Computed values

reaction Hf(NH3)CpCl* → Hf(NH3)(Cp)* + Cl* on Hf/N-terminated HfN(100) | rev-vdW-DF2 | Hf-Cl bond length in the transition state (breaking bond) 3.53 Å | rigid-slab imaginary frequency at the first-order saddle point, given as a positive number 66 1/cm | transition-state net Bader charge of the adsorbate -0.31 e | ΔE_ZPE‡ for the forward reaction -0.01 eV